Computed values

fergusonite LuNbO4, Mn_Nb, 1 in 4 | PBEsol | computed largest energy gap near the Fermi level: 0.958 eV | computed HOMO-LUMO gap: 0.958 eV
monoclinic PtAuBi6 (C2/m) | HSE12 | N(E) within ~0.4 eV of EF: 0.398 states/eV per atom